Calculated properties

Q: What does PET-MAD-S 1.6 (machine-learned potential) give for Cu8 Ni1 Pt1 (P4/m)?
A: The lowest Γ-point phonon frequency excluding acoustic modes (imaginary reported as negative) is 110.0 cm^-1.

Q: What does PET-OMAD-S (machine-learned potential) give for S1 Si1 Y2 (P4/mmm) (on the lattice of Y2SiSe)?
A: The lowest Γ-point phonon frequency excluding acoustic modes (imaginary reported as negative) is 103.8 cm^-1.

Q: What does DFT (r2SCAN) give for Ba1 I1 Na1 O6 Sr1 (R3)?
A: The lowest Γ-point phonon frequency excluding acoustic modes (imaginary reported as negative) is 79.76 cm^-1, the average electronic part of the relative permittivity is 2.849, the n_avg (long-wavelength limit, mean over directions) is 1.688 and the optical birefringence (extraordinary minus ordinary) is -0.052.

Task: estimate the DFT (PBEsol) result for Mo1 O5 Sr2 (C2) (at 6 GPa).
Answer: lowest Γ-point phonon frequency excluding acoustic modes (imaginary reported as negative) 124.7 cm^-1

Q: What does vdW-DF give for Ag3NbS4 (P-43m)?
A: The lowest Γ-point phonon frequency excluding acoustic modes (imaginary reported as negative) is 23.77 cm^-1.

Task: estimate the SevenNet-0+D3(BJ) (machine-learned potential) result for beryllium sulfide (P-3m1) (-1% biaxial strain in the (0001) plane).
Answer: lowest Γ-point phonon frequency excluding acoustic modes (imaginary reported as negative) 166.5 cm^-1

Q: What does vdW-DF2 give for L12 Fe3Ga (Pm-3m)?
A: The lowest Γ-point phonon frequency excluding acoustic modes (imaginary reported as negative) is 161.2 cm^-1.

Q: What does DFT (r2SCAN) give for As2 In5 P1 Sb2 (C2/m) (+2.25% shear strain between [001] and [010])?
A: The lowest Γ-point phonon frequency excluding acoustic modes (imaginary reported as negative) is 38.37 cm^-1.

Q: What does rev-vdW-DF2 give for B1 Cs1 N2 Na2 (I4/mmm)?
A: The lowest Γ-point phonon frequency excluding acoustic modes (imaginary reported as negative) is 93.31 cm^-1.

Task: estimate the hybrid DFT (HSE06) result for Cl6 In1 Tl2 Y1 (R3).
Answer: lowest Γ-point phonon frequency excluding acoustic modes (imaginary reported as negative) 30.34 cm^-1

Q: What does DFT (r2SCAN) give for LiSrAs (P4/nmm)?
A: The lowest Γ-point phonon frequency excluding acoustic modes (imaginary reported as negative) is 91.77 cm^-1.

Task: estimate the DFT (PBEsol) result for ordered Mo0.5W0.5Si2 (Cmmm) (on the lattice of MoWGe4).
Answer: lowest Γ-point phonon frequency excluding acoustic modes (imaginary reported as negative) 136.7 cm^-1

Task: estimate the DFT (PBEsol) result for Hf1 Hg1 Ti1 (P4/nmm).
Answer: lowest Γ-point phonon frequency excluding acoustic modes (imaginary reported as negative) 64.04 cm^-1

Task: estimate the PET-OMat-S+D3(BJ) (machine-learned potential) result for antimony trisulfide (P21/c) (remark: doubtful: it relaxed to a cell whose proportions differ from the given one's by over 8%).
Answer: lowest Γ-point phonon frequency excluding acoustic modes (imaginary reported as negative) 27.22 cm^-1

Task: estimate the DFT (r2SCAN) result for Al2In2PAs3 (C2/m).
Answer: lowest Γ-point phonon frequency excluding acoustic modes (imaginary reported as negative) 59.93 cm^-1

Q: What does rVV10 give for Cd1 Cl4 Ti2 (C2/m) (at 2 GPa)?
A: The lowest Γ-point phonon frequency excluding acoustic modes (imaginary reported as negative) is 21.29 cm^-1.

Task: estimate the rVV10 result for MoVTe4 (P-6m2) (-3% uniaxial strain along [1-100]).
Answer: lowest Γ-point phonon frequency excluding acoustic modes (imaginary reported as negative) 21.29 cm^-1

Task: estimate the DFT (r2SCAN) result for SiCN2 (Pmn21).
Answer: lowest Γ-point phonon frequency excluding acoustic modes (imaginary reported as negative) 161.8 cm^-1, average electronic part of the relative permittivity 5.136 and n_avg (long-wavelength limit, mean over directions) 2.266

Task: estimate the hybrid DFT (HSE06) result for Co1 Mg1 Sb1 (F-43m).
Answer: lowest Γ-point phonon frequency excluding acoustic modes (imaginary reported as negative) 193.0 cm^-1

Task: estimate the PET-OMat-S (machine-learned potential) result for Cd1 La1 Pd2 (R-3m).
Answer: lowest Γ-point phonon frequency excluding acoustic modes (imaginary reported as negative) 68.68 cm^-1

Q: What does DFT (PBEsol) give for HfW (P4/nmm)?
A: The lowest Γ-point phonon frequency excluding acoustic modes (imaginary reported as negative) is 95.96 cm^-1, the basal-plane ρe-ph at 300 K is 30.63 μΩ-cm, the phonon-induced electrical resistivity in the c direction at 300 K is 62.28 μΩ-cm, the electron-phonon mass enhancement parameter λ is 1.077 and the electronic mean free path ℓ at 300 K is 2.476 nm.

Task: estimate the DFT (r2SCAN) result for Br4 In1 K1 Rb2 (P2/m) (-1% uniaxial strain along [001]).
Answer: lowest Γ-point phonon frequency excluding acoustic modes (imaginary reported as negative) 24.99 cm^-1, average electronic part of the relative permittivity 2.940 and n_avg (long-wavelength limit, mean over directions) 1.714

Task: estimate the CHGNet 0.3.0 (machine-learned potential) result for B2 ruthenium aluminide (Pm-3m) (-3% uniaxial strain along [111]).
Answer: lowest Γ-point phonon frequency excluding acoustic modes (imaginary reported as negative) 153.3 cm^-1

Task: estimate the PET-OMAD-S+D3(BJ) (machine-learned potential) result for Cd2 Mg1 Se6 Zn3 (Pmm2).
Answer: lowest Γ-point phonon frequency excluding acoustic modes (imaginary reported as negative) 29.82 cm^-1, isotropic average of the lattice thermal conductivity tensor at 300 K 4.128 W m-1 K-1 and average lattice thermal conductivity of the isotopically pure crystal at 300 K 4.226 W m-1 K-1

Task: estimate the HSEsol result for Ta2NbWRu2 (Cmmm).
Answer: lowest Γ-point phonon frequency excluding acoustic modes (imaginary reported as negative) 103.3 cm^-1

Q: What does DFT (r2SCAN) give for Ga1 In1 P1 Sb1 (Pmm2) (+1.5% uniaxial strain along [100])?
A: The lowest Γ-point phonon frequency excluding acoustic modes (imaginary reported as negative) is 34.08 cm^-1.

Q: What does DFT (r2SCAN) give for strontium orthostannate (P21/m)?
A: The lowest Γ-point phonon frequency excluding acoustic modes (imaginary reported as negative) is -60.79 cm^-1, the average electronic part of the relative permittivity is 3.201 and the n_avg (long-wavelength limit, mean over directions) is 1.789.

Task: estimate the PET-MAD-S 1.6 (machine-learned potential) result for Ba1 Co2 N2 Pd2 Sr3 (Fmmm) (+0.5% biaxial strain in the (010) plane).
Answer: lowest Γ-point phonon frequency excluding acoustic modes (imaginary reported as negative) -44.33 cm^-1

Q: What does hybrid DFT (HSE06) give for C2 V2 Zr1 (R-3m)?
A: The lowest Γ-point phonon frequency excluding acoustic modes (imaginary reported as negative) is 136.7 cm^-1.

Q: What does DFT (PBEsol) give for N3 P1 Zn2 (Cmc21) (-1% uniaxial strain along [100])?
A: The lowest Γ-point phonon frequency excluding acoustic modes (imaginary reported as negative) is 127.5 cm^-1, the average electronic part of the relative permittivity is 5.461 and the n_avg (long-wavelength limit, mean over directions) is 2.337.

Task: estimate the hybrid DFT (HSE06) result for O1 V2 (P-3m1).
Answer: lowest Γ-point phonon frequency excluding acoustic modes (imaginary reported as negative) 46.46 cm^-1

Task: estimate the HSE06+D3 result for Cl1 H2 Hg1 N1 (Pmma) (+1% uniaxial strain along [010], other dimensions held).
Answer: lowest Γ-point phonon frequency excluding acoustic modes (imaginary reported as negative) 38.02 cm^-1